r2SCAN+rVV10 run on Si(100)-(2×1), with one H on each dimer atom, methoxo(methyl)bis(methylcyclopentadienyl)hafnium adsorbed, 1.18 nm² cell (remark: not checked against measurements) finished: molecular ΔE_ads (negative for binding) = -0.67 eV
ωB97M-V//ωB97X-D3(BJ) run on gas-phase dissociative ionization e⁻ + AlH2Me → AlH2 + CH3⁺ + 2 e⁻ (remark: not checked against measurements) finished: E_th (thermochemical, 0 K) = 13.33 eV
LAK ΔSCF on r2SCAN geometries run on a-InGaZnO4 (cooling rate 3 K/ps), pristine, quenched model 5 (remark: such values missed their lab check; a learned potential made the glass) finished: Δ(ΔBE) vs. crystalline In2O3 (mean O 1s BE minus mean In 3d BE) = 0.18 eV, change in the mean core-level separation E_b(O 1s) − E_b(Ga 2p) compared with the β-Ga2O3 crystal = -0.20 eV, Δ(ΔBE) vs. crystalline ZnO (mean O 1s BE minus mean Zn 2p BE) = -0.13 eV
RPBE on rescaled r2SCAN geometries run on NiSi2 (Fm-3m), free-standing 1.66 nm diameter [110] nanowire, 63 atoms per repeat, as Ni21Si42 finished: electronic density of states at the Fermi energy, N(E_F) = 0.450 states/(eV atom)
LC-ωPBE + transition-state theory with a kT/h prefactor run on a Si dangling bond (backed by three Si) near the interface of Al2O3 on Si(001), 0.9 Å into the Si from interface 1, the upper (001) face of Si against Al2O3, total charge 0, reaction: Si• + NH3 → Si-NH2 + H (remark: one path at one site in one model; the bonds that change differ from those named; the released atom ends up bonded, not free; not checked against measurements) finished: log10 of the zero-point-energy-corrected forward reaction frequency in Hz (s⁻¹) at 125 °C = -7.5, log10 of the zero-point-energy-corrected forward reaction frequency in Hz (s⁻¹) at 400 °C = 1.1
optB88-vdW//r2SCAN+rVV10 run on disordered RuO2 adlayer on Ru(0001) with surface OH coverage of 3.8 per nm² (model of native RuOx on Ru), reaction Ru(tmm)(CO)3 → Ru(CO)3* + tmm* (Ru(tmm)(CO)3 = tricarbonyl(trimethylenemethane)ruthenium), A = 1.57 nm² per cell (remark: r2SCAN+rVV10 missed its lab check on barriers; its electronic state is in doubt; one patch of a glass that a learned potential made) finished: TS energy relative to separated reactants = 0.83 eV
scalar-relativistic r2SCAN run on pair of neutral F and Os atoms in vacuum, lowest potential curve found, separated-atom asymptote set to zero (remark: not checked against measurements; lacks spin-orbit coupling, which matters here) finished: interaction energy at a separation of 1.4 Å = 1.895 eV, interaction energy at a separation of 1.5 Å = -1.613 eV, interaction energy at a separation of 1.6 Å = -3.456 eV
HSE06 (partly with r2SCAN force constants) + T-matrix and Boltzmann transport run on zinc-blende gallium monophosphide, W-for-Ga substitution (W_Ga), charge state -1, free-carrier scattering neglected, defect concentration 1 × 10²⁰ cm⁻³ (remark: the same calculation in r2SCAN missed its lab check on dopants that give free carriers; the defect's scattering is probably a little low; from a small supercell, whose images affect the defect strongly) finished: LTC at 300 K with a 20 nm boundary MFP = 6.60 W m⁻¹ K⁻¹, LTC at 300 K with a 100 nm boundary MFP = 14.0 W m⁻¹ K⁻¹, LTC at 300 K with a 1000 nm boundary MFP = 25.9 W m⁻¹ K⁻¹
r2SCAN+rVV10 run on amorphous SiO2 with 4.1 OH/nm², band of the torsion of OH bonded to Si (mixed with the motion of the slab's own bonds; one mode per cell) at the reacting site after the step O-H* + SiMe3Cl → O-SiMe3* + HCl, in-plane cell area of 1.5 nm² (remark: not checked against measurements; one small patch, and a learned potential made the glass; the product may have lower forms; less sure, as it couples to atoms that were held) finished: surface-normal component of the infrared intensity per cell = 0.0 km/mol
r2SCAN with semicore states run on a-InGaO (In:Ga = 3:1), In atom (bonded to 5 O at 2.00 to 2.25 Å), pristine, quenched model 2 (remark: such values missed their lab check, which had only other elements; a learned potential made the glass) finished: QCC C_Q for In-115 = -138 MHz
rev-vdW-DF2 run on N2 on NH/Ru(0001) at a precoverage of 9.8 NH/nm², in-plane cell area 1.02 nm² (remark: this method missed its lab check on clean surfaces; the layer rearranges into a higher form than its reference, and a lower one may exist) finished: adsorbate binding energy (negative = attractive) = -0.47 eV, change in adsorbate binding energy from the clean surface (positive = weakened, negative = strengthened) = 0.27 eV
ωB97M-V//ωB97X-D3(BJ) run on fragmentation of gaseous MoOCl3⁺ to MoCl3⁺ and a neutral O atom (remark: not checked against measurements) finished: D(0 K) = 6.07 eV
PBEsol on r2SCAN geometries run on niobium(III) nitride (NbN) (No. 187), interstitial Co atom (Co_i) (remark: not checked against measurements) finished: solution energy of Co relative to bulk Co = 5.75 eV
HSE06+rVV10 on r2SCAN+rVV10 geometries run on individual Mn atom on a free-standing 1H-MoSe2 membrane with a single-atom Mo vacancy (remark: the same calculation in r2SCAN+rVV10 missed its lab check) finished: −ΔE_ads at the most stable site, relative to the free atom = 7.13 eV, lowest-energy-site energy with respect to an adatom on the pristine monolayer = -6.46 eV
ωB97M-V/SMD//B3LYP-D4 with no outer waters and a literature proton hydration energy run on acid dissociation [Sn(OH)(H2O)3]⁺(aq) ⇌ [Sn(OH)2(H2O)](aq) + H2O + H⁺(aq) (remark: this method missed its lab check; the method's mean absolute error on like measurements is 4.1 log units) finished: acidity constant pK_a at 25 °C = 1.3, ΔG°_rxn(25 °C) = 7.6 kJ/mol
r2SCAN+rVV10 run on clean Ge(001) 2×1, reaction SiH2Cl2(g) → SiHCl2* + H* (dissociative adsorption; SiHCl2 goes to the P atom and H to the Ge atom) at the two atoms of one dimer (bare Ge and bare P), A = 2.56 nm² per surface cell (remark: this method missed its lab check on barriers) finished: surface reaction barrier from the adsorbed reactant, E_act = 0.43 eV, transition state energy with respect to the isolated reactants = -0.07 eV, activation energy of the reverse reaction = 1.45 eV, E_a,overall (largest energy increase from any state to a later one) = 0.43 eV